Bi6SeO12 [R-3]; r²SCAN+rVV10; net magnetic moment 0.00 μB/atom
InV3O9 [C2/c]; r²SCAN+rVV10; bulk modulus 32 GPa